DFT results

Calculations on a 6-atom Re cluster on θ-TaN(0001), with a full layer of NH in the places of the next N (lowest flat-lying form) with DFT-PBEsol (remark: a lower flat form between the capping groups may have been missed; an idealized termination) yield a r_min(Re-Re) within the cluster of 2.17 Å, a nearest-neighbor distance to a surface H atom of 2.26 Å, a cluster charge by Bader (QTAIM) partitioning of -0.13 e, a Hirshfeld net spin population N↑ − N↓ of the cluster of 0.8 μB and a cluster/support interaction energy with the isolated cluster kept at its adsorbed geometry (positive for attraction) of 1.30 eV.

With r²SCAN+rVV10, we obtain for Re_2/α-cristobalite SiO2(101), F coverage 4.9 per nm² (lowest flat-lying form) a r_min(Re-Re) within the cluster of 2.06 Å, a nearest-neighbor distance to a surface F atom of 2.87 Å, a cluster charge by Bader (QTAIM) partitioning of 0.11 e, a Hirshfeld net spin population N↑ − N↓ of the cluster of 1.9 μB and a cluster/support interaction energy with the isolated cluster kept at its adsorbed geometry (positive for attraction) of 0.44 eV.

Calculations on a 2-atom Re cluster on bare Si(100), with buckled dimers (p(2×2)) (lowest form found, including any reaction with the surface) with r²SCAN+rVV10 (remark: an atom lies within the surface; the lowest form lies wholly beneath the top layer; it reacts with the surface, and a lower structure may well be missing) yield a r_min(Re-Re) within the cluster of 3.14 Å, a nearest-neighbor distance to a surface Si atom of 2.37 Å, a Hirshfeld net spin population N↑ − N↓ of the cluster of 0.5 μB and a cluster/support interaction energy with the isolated cluster kept at its adsorbed geometry (positive for attraction) of 12.74 eV.

With r²SCAN+rVV10, we obtain for a cluster of 2 rhenium atoms on a clean NiSi(010) surface, orientation given in Pnma with b the shortest axis (lowest form found, including any reaction with the surface) (remark: may include a change of the surface itself; it reacts with the surface, and a lower structure may well be missing; the thin slab distorts; the surface is metastable, as it has a lower form) a r_min(Re-Re) within the cluster of 2.68 Å, a nearest-neighbor distance to a surface Si atom of 2.33 Å, a cluster charge by Bader (QTAIM) partitioning of -0.88 e, a Hirshfeld net spin population N↑ − N↓ of the cluster of 0.0 μB and a cluster/support interaction energy with the isolated cluster kept at its adsorbed geometry (positive for attraction) of 12.94 eV.